{"compound": "non-crystalline HfF4", "system": "ligand transfer F* + TiCl4 → Cl* + TiFCl3, which hands Cl to a top Hf atom (originally bonded to 6 F), in-plane supercell area: 1.39 nm2", "method": "r2SCAN+rVV10", "remark": "not checked against measurements; one site of one small amorphous model", "E_ads before reaction (negative = bound) [eV]": -0.92, "reaction energy at infinite separation of both reactants and products [eV]": -0.03, "reaction energy before product desorption, relative to the separated reactants [eV]": -0.82, "product desorption energy [eV]": 0.79}
{"compound": "Al7BN8", "space_group": "Cm", "system": "Mn on Al's site, an ordered alloy, on the 4b site with 4 N neighbours at a mean 1.90 Å", "method": "r²SCAN", "Bader charge on Mn for defect charge state q = +3 [e]": 1.70, "Bader charge on Mn for defect charge state q = +2 [e]": 1.67, "Bader charge on Mn for defect charge state q = +1 [e]": 1.61, "Bader charge on Mn for defect charge state q = 0 [e]": 1.48, "Bader charge on Mn for defect charge state q = -1 [e]": 1.26, "Bader charge on Mn for defect charge state q = -2 [e]": 0.83}